* atomic N on the Al-terminated NiAl(100) surface, 1.5 N atoms/nm², most stable site: rev-vdW-DF2 height of the nitrogen atom over the uppermost atoms of the pristine surface 0.56 Å, minimum N–Al interatomic distance 2.01 Å, minimum N–Ni interatomic distance 2.20 Å, Bader charge of the nitrogen atom -2.25 e
* subsurface N_i in CuAl2(001) (θ phase, Al termination), nitrogen overlayer of 9.6 atoms/nm² (7 per cell), most loosely bound atom at its most stable interstitial site 2.15–5 Å deep, others left adsorbed: rev-vdW-DF2 (remark: the layer reconstructs the surface, and other reconstructions may be lower; a whole plane shifted sideways, so it may depend on the slab's size; metastable, as a structure with another adatom moved lies lower) height of the nitrogen atom over the uppermost atoms of the pristine surface -3.59 Å, minimum N–Al interatomic distance 1.87 Å, minimum separation between this N and the remaining N adatoms 4.83 Å, Bader charge of the nitrogen atom -2.39 e